{"compound": "the reaction AlH3Cl* + Cu* → AlH2Cl* + CuH* on Al/Cu-terminated η2-CuAl(001) (axes b < c < a)", "method": "harmonic transition-state theory on optB88-vdW//rev-vdW-DF2", "remark": "the same calculation in rev-vdW-DF2 missed its lab check on barriers; no saddle was found on the path", "log10 k_fwd (s⁻¹ per site, unit coverages) at 200 °C": 7.3, "log10 k_fwd (s⁻¹ per site, unit coverages) at 300 °C": 8.3, "log10 k_fwd (s⁻¹ per site, unit coverages) at 400 °C": 9.0, "log₁₀(k_−1/s⁻¹), reverse step, per site with θ = 1 for each reacting adsorbate, T = 300 °C": 5.8}
{"compound": "gaseous GaMe2(SiMe3)", "system": "name: dimethyl(trimethylsilyl)gallium", "method": "CCSD(T)//ωB97X-D3(BJ)", "remark": "not checked against measurements", "vertical IP [eV]": 8.37, "adiabatic ionisation potential (AIP) [eV]": 7.53, "electron affinity (adiabatic) [eV]": 0.26, "vertical detachment energy of the anion [eV]": 0.91}
{"compound": "Ru(acac)3 adsorbed on Ru(0001) precovered with 15.7 Si per nm²", "system": "1.59 nm² cell, acac: acetylacetonate", "method": "rev-vdW-DF2", "remark": "the search may have missed a lower arrangement of the layer", "total net Bader charge summed over the adsorbate atoms [e]": -0.41, "adsorbate-induced work function change [eV]": -1.13}
{"compound": "an As vacancy near the interface of Al2O3 on As-terminated GaAs(001)", "system": "6.5 Å into the GaAs from interface 1, the upper As-terminated (001) face of GaAs against Al2O3, at a site bonded to 4 Ga", "method": "HSE06 hybrid DFT", "remark": "one site in one model", "net spin moment of the cell at charge 0 [Bohr magnetons]": 1, "shortest Ga···Ga separation across the vacancy, charge state 0 [Å]": 2.80, "largest local magnetic moment by Hirshfeld analysis, on Ga, charge state 0 [Bohr magnetons]": 0.34}
{"compound": "amorphous indium gallium oxide with an atomic In:Ga ratio of 2:1", "system": "In atom (neighbours O at 2.12, 2.14, 2.17, 2.23, 2.23 and 2.43 Å; nearest metal Ga at 3.13 Å; 4.7 Å from the defect) at an O vacancy (charge +1; the missing O was bonded to 2 In and 1 Ga; nearest metals Ga at 1.8 Å, In at 2.1 Å, In at 2.3 Å, In at 3.2 Å and Ga at 3.3 Å)", "method": "LAK on r2SCAN geometries", "remark": "not checked against measurements; a learned potential made the glass; the structure isn't a minimum in HSE06; it may ionize in a larger cell; the isotropic part lacks core polarization; this form is never the stable one in HSE06", "isotropic ¹¹⁵In HFCC [MHz]": 129, "smallest-magnitude principal value of the ¹¹⁵In hyperfine tensor [MHz]": 127, "¹¹⁵In hyperfine interaction along the principal axis of second-strongest coupling [MHz]": 128, "largest-magnitude principal value of the ¹¹⁵In hyperfine tensor [MHz]": 133}
{"compound": "hafnium", "space_group": "P63/mmc, no. 194", "system": "Os solute atom at an Hf lattice site near the I2 SF on (0001)", "method": "PBEsol on r2SCAN geometries", "remark": "not checked against measurements; a lower structure may be missing", "E_seg at the site nearest the fault plane, negative for binding [eV]": 0.037, "segregation energy at the lowest-energy site near the fault (negative = bound) [eV]": -0.192}
{"compound": "non-crystalline In–Ga–Zn oxide with [In]:[Ga]:[Zn] = 3:2:1", "system": "O atom (bonded to 1 In, 1 Ga and 1 Zn at 1.84 to 2.13 Å), pristine structure from quench run 4", "method": "LAK on r2SCAN geometries", "remark": "such values missed their lab check; a learned potential made the glass", "NQCC C_Q for ¹⁷O [MHz]": 3.95}
{"compound": "amorphous gallium zinc oxide with an atomic Ga:Zn ratio of 1:1", "system": "O atom (neighbours Ga at 1.82 Å (which has 4 O), Ga at 1.83 Å (4 O), Zn at 1.93 Å (4 O)), quenched structure 5, no defects, broadening of 1 eV, energy axis shifted so the ZnO peak matches experiment", "method": "LAK with a full core hole on r2SCAN geometries", "remark": "not checked against measurements; a learned potential made the glass", "O K-edge absorption cross section at the 1st of 2 peaks [Mb]": 1.20, "peak absorption cross section at the oxygen K edge (2nd peak out of 2) [Mb]": 1.08}
{"compound": "symmetrical tilt grain boundary (10-16)[1-210] in hcp zirconium", "method": "DFT (PBEsol)", "remark": "not checked against measurements", "separation energy [J m⁻²]": 3.11}
{"compound": "hydroxylated m-HfO2(-111) surface with terminal OH, bridging OH and H2O coverages of 2.3, 2.3 and 2.3 nm⁻²", "system": "Zn atom (in C2H5Zn; bonded to C, and to 3 O of the surface) of the adsorbed product of the step O-H* + ZnEt2 → O-ZnEt* + C2H6, adsorbed at a surface density of 0.76 × 10¹⁴ per cm²", "method": "r2SCAN ΔSCF on r2SCAN+rVV10 geometries", "remark": "not checked against measurements; the product may have lower forms", "ΔBE of Zn 2p3/2 vs. 2-fold C-coordinated Zn in gas-phase Zn(C2H5)2 [eV]": -2.21, "initial-state part of the Zn 2p3/2 shift (relative to Zn bonded to 2 C in gaseous ZnEt2) [eV]": -1.28, "final-state (screening) part of the Zn 2p3/2 shift (relative to Zn bonded to 2 C in gaseous ZnEt2) [eV]": -0.93}
{"compound": "Zr(NMe2)4 adsorbed on bare GaAs(110)", "system": "not dissociated, surface concentration 0.74E14 cm-2", "method": "ωB97M-V//r2SCAN+rVV10", "remark": "the same calculation in r2SCAN+rVV10 missed its lab check", "adsorption energy (negative if bound) [eV]": -2.33}
{"compound": "single Mg-for-Mo substitution 4.6 Å deep in the Mo/Si-terminated (110) slab of tetragonal MoSi2", "method": "RPBE on rescaled rev-vdW-DF2 geometries", "remark": "the same calculation in rev-vdW-DF2 missed its lab check on pure metals", "substitutional formation energy E_form (Mg supplied by solid magnesium, Mo removed to solid molybdenum) [eV]": 3.18}
{"compound": "hydroxylated bixbyite In2O3(111), with 3.4 bridging OH per nm²", "system": "reaction O-H* + InMe2Cl → O-InMeCl* + CH4 (first ligand exchange), 1.78 nm² cell", "method": "transition-state theory on RPBE//r2SCAN+rVV10", "remark": "r2SCAN+rVV10 missed its lab check on barriers; a higher saddle may lie on the way", "lg(r/s⁻¹) per free surface site, gas → TS, 1 Torr, 400 °C": -2.5, "common logarithm of the rate constant in s⁻¹ for the adsorbed reactant to cross the barrier at 100 °C": 3.1, "common logarithm of the rate constant in s⁻¹ for the adsorbed reactant to cross the barrier at 200 °C": 5.5, "common logarithm of the rate constant in s⁻¹ for the adsorbed reactant to cross the barrier at 300 °C": 7.0, "common logarithm of the rate constant in s⁻¹ for the adsorbed reactant to cross the barrier at 400 °C": 8.1}
{"compound": "HCHO* → CH2* + O* on Mo(110) already carrying 3.6 × 10¹⁴ PF3/cm²", "system": "slab cell with a surface area of 1.12 nm²", "method": "harmonic transition-state theory on optB88-vdW//rev-vdW-DF2", "remark": "the same calculation in rev-vdW-DF2 missed its lab check on clean surfaces' barriers; any barrier to entering the layer is left out", "log₁₀ of the reaction probability per gas-surface collision at 300 °C, without blocking by the layer": 0.0}
{"compound": "IGZO", "space_group": "P2/m, no. 10", "system": "N substitutional on O next to a N substitutional on O, Ga and Zn ordered in rows, charge +2, spin 1, on the O site with 2 Ga and 2 Zn at a mean 1.99 Å and the O site with 3 In and 1 Zn at a mean 2.12 Å, about C1 symmetry, nucleus: In with 5 O at 2.08 to 2.31 Å and 1 N at 2.22 Å, 2.22 Å from the atom with the most spin", "method": "DD-PBE0 on HSE06 geometries", "remark": "the ground state is unsure; the isotropic part lacks core polarization", "isotropic hyperfine coupling constant a_iso for ¹¹⁵In [MHz]": 208, "¹¹⁵In dipolar hyperfine coupling T (A∥ = A_iso + 2T) [MHz]": 13.7}
{"compound": "polar orthorhombic (Pca21) Hf0.75Zr0.25O2 with Ca on 3.12% of the cation sites and compensating vacancies on 1.56% of the O sites", "system": "stress-free, one quasi-random Hf23Zr8CaO63 cell, single domain, axis 1 the long one and 3 along the polarization as counted from fluorite", "method": "HSE06 hybrid DFT", "remark": "not checked against measurements", "piezoelectric strain constant d33 [pm/V]": -1.4, "piezoelectric strain constant d31 [pm/V]": -3.3, "piezoelectric strain constant d32 [pm/V]": -2.1, "piezoelectric strain constant d15 [pm/V]": -3.3, "piezoelectric strain constant d24 [pm/V]": 5.7, "d33,f with in-plane substrate clamping, along c [pm/V]": -2.92}